Computed values

Within DFT-PBEsol, phosphorus diffusion along the CSL heterointerface of Cu(111) and Ta-terminated TaN(0001) in the WC structure (4:3 lattice match, 30° rotation, strains of -0.6% and -0.6% in TaN) (remark: the same calculation in r2SCAN missed its lab check; an idealized interface) is found to have a migration energy of the P–vacancy pair on Cu sites along [1̄01] of 0.83 eV and a migration energy of the P–vacancy pair on Cu sites along [12̄1] of 0.83 eV.